MACE-MPA-0 (machine-learned potential) run on triclinic CoCuAs₂P₂ [No. 2], superlattice, 2/2 stacking finished: energy of formation = -0.1 eV per atom
PET-MAD-S 1.6 (machine-learned potential) run on rhombohedral CdHgSTe [No. 160] finished: energy of formation = -0.4 eV per atom
PBE+D3(BJ) run on Bi₂Se₃, ultrathin sheet, bilayer, 180° twist, Se on top of Se finished: binding energy of the two layers = 0.215 J/m²
MACE-MPA-0 (machine-learned potential) run on rhombohedral Cs₂WBr₃Cl₃ [No. 160], superlattice, 1/1 stacking finished: bulk modulus = 6 GPa
r2SCAN meta-GGA run on InSbSe2Te, sheet, two layers, parallel, Te over Se (remark: doubtful) finished: electron affinity = 5.8 eV
r2SCAN meta-GGA run on GaSe, ultrathin sheet, bilayer, one layer rotated by 180°, Se at the hollow site finished: ionization potential = 5.7 eV
r2SCAN meta-GGA run on MoSe2, sheet (remark: doubtful: it includes the strain energy of another functional's geometry) finished: energy of formation = -0.7 eV per atom
r2SCAN meta-GGA run on MoTe₂, ultrathin sheet, 2L, parallel orientation, Te eclipsing Te finished: ionization potential = 5.0 eV
DFT (PBEsol) run on Ti₂AlC MAX phase finished: density = 4.104 g/cm³, mean distance to the nearest neighbour = 2.285 Å, lattice constant a = 3.038 Å, lattice constant c = 13.64 Å, mean distance from Al to its 12 nearest neighbours = 2.954 Å [lab value: density 4 g/cm³ (polycrystal, 298 K), a = 3.058, c = 13.649 Å (polycrystal)]
r2SCAN meta-GGA run on AgTaO3 [Pm-3m] (remark: doubtful: it includes the strain energy of another functional's geometry) finished: energy of formation = -2.2 eV per atom
DFT (PBE) run on monoclinic SiGeTeS₃ [No. 3], superlattice, 2/2 stacking finished: energy of formation = -0.3 eV per atom
PET-OMat-S (machine-learned potential) run on trigonal Co₂PdPtNi₂ [No. 156], superlattice, 1/1 stacking finished: bulk modulus = 195 GPa
DFT (PBE) run on YAgMg [P63/mmc] finished: energy of formation = -0.2 eV per atom
DFT-LDA run on ZnSnO2 [P4mm], 3 + 3 superlattice finished: energy of formation = -1.4 eV per atom
PET-OMat-S (machine-learned potential) run on rhombohedral Pb₃CdS₄ [No. 166] finished: bulk modulus = 56 GPa
r2SCAN meta-GGA run on GaTe, ultrathin sheet, 2L, parallel orientation, Te eclipsing Te finished: electron affinity = 3.9 eV